DFT results

tetragonal ordered In$_{0.75}$Ga$_{0.25}$Te [I422] by LDA (remark: doubtful: the cell and its end members may not have kept one structure) → energy of mixing from InTe and GaTe in the I4/mcm structure 28.02 meV/atom
tetragonal ordered In$_{0.25}$Ga$_{0.75}$Te [I$\bar{4}$2m] by GGA-PBEsol (remark: doubtful: it includes the strain energy of another functional's geometry) → energy of mixing from InTe and GaTe in the I4/mcm structure 24.68 meV/atom